Compound	System	Method	Remark	Result
monoclinic hafnium(IV) oxide	Mo_Hf, q = +2, n_def = 1 × 10²⁰ cm⁻³, no scattering by free carriers	r2SCAN + T-matrix and Boltzmann transport	this method missed its lab check on dopants that give free carriers; the host's anharmonic force constants fit less well than usual	average phonon-defect relaxation rate 1/τ at 1.5 THz, mass mismatch only 0.25 ns⁻¹; average phonon-defect relaxation rate 1/τ at 2 THz, mass mismatch only 0.83 ns⁻¹; average phonon-defect relaxation rate 1/τ at 3 THz, mass mismatch only 5.8 ns⁻¹; average phonon-defect relaxation rate 1/τ at 4 THz, mass mismatch only 23 ns⁻¹; average phonon-defect relaxation rate 1/τ at 6 THz, mass mismatch only 36 ns⁻¹; average phonon-defect relaxation rate 1/τ at 8 THz, mass mismatch only 51 ns⁻¹
P-doped Σ5 (001) twist grain boundary of fcc Rh	solute in interstitial positions, 1.38 per nm² of boundary area	r2SCAN	the solute changed the boundary's structure	minimum P–Rh separation 2.30 angstrom; QTAIM (Bader) atomic charge of the P solute 0.14 e; solute-induced expansion normal to the boundary (relative to the clean boundary) 0.10 angstrom